[MACE-MPA-0 (machine-learned potential)] GeIn₄O₁₄Si₃ [No. 166]: bulk modulus = 210 GPa
[WC] ordered Cs₀.₅Rb₁.₅Se [No. 115]: bulk modulus = 15 GPa
[rVV10] ordered Mg₀.₇₅Cd₀.₂₅At₂ [No. 121]: bulk modulus = 16 GPa
[SevenNet-l3i5 (machine-learned potential)] GeH₆Na₂O₆ [No. 148] (remark: doubtful: it relaxed to a cell whose proportions differ from the given one's by over 8%): bulk modulus = 29 GPa
[SevenNet-l3i5 (machine-learned potential)] CaCuGaSr [No. 160]: bulk modulus = 26 GPa
[PBEsol] CuGaGe [No. 216]: bulk modulus = 94 GPa
[PBEsol] Be₂Cd₂HgS₅ [No. 160]: bulk modulus = 67 GPa
[PBEsol] Nb₂P₄WZr [No. 25]: bulk modulus = 198 GPa
[r²SCAN] wurtzite aluminum nitride [No. 186]: bulk modulus = 212 GPa [experimental value: bulk modulus = 210 GPa (wurtzite, 300 K)]
[PET-OMat-S (machine-learned potential)] CaLaAgCu [F-43m]: bulk modulus = 47 GPa
[PET-OMat-S+D3(BJ) (machine-learned potential)] Ca₂Cl₂S [No. 164]: bulk modulus = 26 GPa
[PET-OMat-S+D3(BJ) (machine-learned potential)] PRbZn [No. 194]: bulk modulus = 38 GPa
[PET-OMat-S (machine-learned potential)] Al₃Co₄Si [No. 123]: bulk modulus = 183 GPa
[AM05] Ca₂GeO₆Si [No. 225]: bulk modulus = 212 GPa
[PET-OMat-S (machine-learned potential)] AsGe₂P₂SbZn₂ [No. 1]: bulk modulus = 60 GPa
[PBEsol] InMg₂NaS₃Se [No. 8]: bulk modulus = 44 GPa
[PBEsol] Sn5S4Te [R-3m]: bulk modulus = 58 GPa
[SevenNet-l3i5 (machine-learned potential)] C₃HfMo₂ [No. 164]: bulk modulus = 317 GPa
[PET-MAD-S 1.6 (machine-learned potential)] Nb₅Zr [No. 12]: bulk modulus = 113 GPa
[HSE06] CdMg₂SeTe₂ [No. 21] (remark: doubtful: the cell is unstable against strain in DFT): bulk modulus = 47 GPa
[PBEsol] Au₃GeMg₃ [No. 166]: bulk modulus = 80 GPa
[PBEsol] cubic perovskite barium metasilicate [No. 221]: bulk modulus = 201 GPa
[PET-OMat-S (machine-learned potential)] CuMg₄Ni [No. 97]: bulk modulus = 57 GPa
[HISS] Sn2SiGeO8 [I-4m2]: bulk modulus = 246 GPa